Simulation summary

Task: estimate the PBEsol result for Zn3Hg3S4Se2 in P3m1 (remark: doubtful).
Answer: phonon thermal conductivity along the c-axis at 300 K 1.018 W m⁻¹ K⁻¹